crystal  case  functional  remark  lower limit of log_10[R_uptake(Mo(110))/R_uptake(Ta2O5)] at 250 °C  lower limit of log_10[R_uptake(Mo(110))/R_uptake(Ta2O5)] at 400 °C  lower limit of log_10[R_uptake(Mo(110))/R_uptake(Ta2O5)] at 550 °C  upper bound for the uptake rate on Mo(110) relative to that on Ta2O5, as log10, at 250 °C  upper bound for the uptake rate on Mo(110) relative to that on Ta2O5, as log10, at 400 °C  upper bound for the uptake rate on Mo(110) relative to that on Ta2O5, as log10, at 550 °C
pair of bare Mo(110) and, as its reference, amorphous Ta2O5 with 4.7 OH/nm²  initial uptake of MoCl5 after the inhibitor aniline (100 Pa; a full layer wherever it stays), precursor gas at 10 Pa  transition-state theory on optB88-vdW//r²SCAN+rVV10 (no better than guessing on published processes)  r2SCAN+rVV10 missed its lab check on sticking probabilities; first steps on ideal surfaces, not a film's selectivity; one patch of a glass that a learned potential made; the limits are for a further step that takes 1 s or no time; the slab has a lower form; this approach missed its lab check on selectivity; uptake on Ta2O5 is rough  2.6  1.5  1.0  12.9  13.8  12.4